DFT results

When niobium stannide (Pm-3n, No. 223) (keeping the Mo3Sn lattice) is calculated with PBEsol, the theoretical bandgap is 0.00 eV. Measurements on unstrained Nb3Sn (A15, Pm-3n) find a band gap of 0 eV (a metal, no gap).
When Na4K3RbS4 (I4mm, No. 107) is calculated with HSE06, the theoretical bandgap is 3.47 eV.
We ran HSE12s on In2ZnTi3 (P4/mmm, No. 123) and found that its theoretical bandgap is 0.00 eV.
When As4Se3Te3 (Cm, No. 8) is calculated with HLE17, the theoretical bandgap is 0.68 eV. Experimentally, As2Se1.5Te1.5 (alloy, amorphous) has an optical gap of 0.94 eV (optical absorption edge).